the reaction of Si(NH2)3(NHSiH3) with H2O2 in water to give SiH3(NH2) and Si(NH2)3(OOH) (solutes in molecular (undissociated) form, 1 M in pure water, implicit solvation only) was studied in LC-ωPBE-D3(BJ)/SMD//B3LYP-D4 (remark: checked against only a few measurements), where its G(products) − G(reactants) at 25 °C equals -20.0 kJ mol⁻¹.
the ionization equilibrium [CrO3(OH)]⁻ ⇌ H⁺ + [CrO4]²⁻ in water was studied in LC-ωPBE-D3(BJ)/SMD//B3LYP-D4 with no outer waters and a literature proton hydration energy (remark: the same calculation in ωB97M-V/SMD missed its lab check; the method's mean absolute error on like measurements is 4.1 log units), where its acidity constant pK_a at 25 °C equals 12.9.
The reaction [C2H3O2]* + HfCl4 → Cl* + [C2H3O2]HfCl3* at a full inhibitor layer of acetic acid (bound by AcOH + OH* → C2H3O2* + H2O; 4.1 per nm²) on a-MoO3 surface (4.1 OH nm⁻²) representing the native oxide of molybdenum (slab cell with a surface area of 1.46 nm²) was studied in rev-vdW-DF2//r²SCAN+rVV10 (remark: not checked against measurements; a surface atom is drawn up, over an unknown barrier; in the adsorbed product the ligand only bridges to the surface; one patch of a glass that a learned potential made; other bonds change too; the reference layer relaxed to a lower form), where its adsorbed-product state energy with respect to the isolated reactants equals -0.97 eV.
Within rev-vdW-DF2//r²SCAN+rVV10, bis(tert-butylimido)bis(dimethylamido)molybdenum adsorbed on a full inhibitor layer of (dimethylamino)trimethylsilane (bound by SiMe3(NMe2) → SiC5H14N* + ½ H2; 2.0 per nm²), less one molecule per cell, on clean molybdenum (110) surface (slab cell with a surface area of 1.54 nm²) (remark: not checked against measurements) is found to have a molecular E_ads, negative for exothermic adsorption of -2.80 eV.
interstitial H in amorphous In-Ga-Zn-O with an In:Ga:Zn atomic ratio of 2:1:2 was studied in HSE06 (relaxed in HSE06) (remark: a learned potential made the glass; not checked against measurements), where its SD over sites of the lowest one-hop proton transfer barrier to another O, charge state +1 equals 0.27 eV.
an isolated slab with 6 metal-atom layers built from bulk non-polar Pbcn ZrO2 in the (001) orientation (orientation given for a 5.0 × 5.6 × 5.2 Å bulk cell, each surface carrying 2 adsorbed H2O per 28 Å²) was studied in r²SCAN on r²SCAN+rVV10 geometries (remark: not checked against measurements; the Pbcn crystal isn't quite a minimum; it may have no barrier to the lower form; only metastable), where its energy measured from the monoclinic (P21/c) bulk and a reservoir of free H2O at 0 K equals 54.7 meV per cation.
A vacancy of In in CuAu-I ordered InGaAs2 (P-4m2) (net spin 2 μB at charge -1 and 1 μB at charge -2) was studied in DD-r²SCAN + one-dimensional multiphonon theory with HSE06 coupling (remark: other routes probably dominate; such values missed their lab check badly, and real capture can be far faster), where its σn (direct multiphonon, 300 K, q = -1) equals 2.2e-22 cm².
Within r²SCAN with HSE06 band edges, an interstitial argon atom in rutile titanium dioxide (P42/mnm, No. 136) (best-case growth conditions for incorporation, μ_Ar = 0 eV with the elemental standard state as zero) (remark: a lower state may be missing; the guest may have taken a host atom's site; not checked against measurements) is found to have a formation energy (charge +2, Fermi level at VBM) of 3.48 eV and a defect formation energy at mid-gap of 6.85 eV.